Formula  Symmetry  System  Method  Mean nearest-neighbour distance [Å]  Vertical distance between the film's topmost and bottommost nuclei [Å]  Shortest interatomic distance [Å]
tetragonal TeTi2(001) surface  I4/mmm, no. 139  13.1 Å slab  DFT-r2SCAN  2.818  11.43  2.764
trigonal IO6RhSr(11-20) surface  P312, no. 149  5.2 Å slab  DFT-HSE06  1.883  4.172  1.755
orthorhombic AlGa2Sb3(100) surface  Cmc21, no. 36  6.5 Å slab  DFT-HSE06  2.641  4.803  2.619
trigonal Co3Si2(0001) surface  P-3m1, no. 164  9.3 Å slab  DFT-PBEsol  2.252  7.512  2.221